Calculated properties

[r2SCAN+rVV10] BF3 adsorbed on the clean m-HfO2(-111) surface, not dissociated, surface concentration 0.76E14 cm-2 (remark: not checked against measurements): adsorption energy (negative if bound) = -2.56 eV
[transition-state theory on r2SCAN+rVV10] isolated Ru atom adsorbed at the B-type ledge of Cu(111) (triangular microfacet geometry) (remark: this method missed its lab check on barriers; the adatom is metastable, as it's lower once it enters or rearranges the surface; only a scale, as the barrier is under 3 kT): rate per path of hopping on the terrace (25 °C) = 8.9e+11 s⁻¹, rate per path of hopping on the terrace (100 °C) = 9.7e+11 s⁻¹, rate per path of hopping on the terrace (250 °C) = 1.1e+12 s⁻¹, rate per path of hopping on the terrace (400 °C) = 1.1e+12 s⁻¹
[HSE06-D3(BJ)//r2SCAN+rVV10 with a CCSD(T) cluster correction] α-cristobalite SiO2(101) with 4.9 single silanols per nm², etch step (*O)2SiCl2 + HF(g) → (*O)SiCl2F + *OH (HF breaking the Si-O back bond; once the site has reacted with 1 HCl), 1.63 nm² cell (remark: not checked against measurements): adsorption energy before reaction (negative if bound) = -0.59 eV, reaction energy (from the separated reactants to the product) = 0.08 eV
[HSE06 + Boltzmann transport with a constant relaxation time] zirconium silicon telluride (space group P4/nmm), r2SCAN-optimized geometry (remark: the same calculation in r2SCAN missed its lab check on Hall coefficients for a constant mean free path; without dispersion, so weakly bound layers or chains may lie too far apart; so anisotropic that a polycrystal's value can lie far from the mean): ordinary weak-field Hall coefficient at 295 K (negative if electron-like) (field along a) = -5.71 ×10⁻¹⁰ m³/C, ordinary weak-field Hall coefficient at 295 K (negative if electron-like) (field along c) = 1.10 ×10⁻¹⁰ m³/C, ordinary weak-field Hall coefficient at 295 K (negative if electron-like) (averaged over directions) = -3.44 ×10⁻¹⁰ m³/C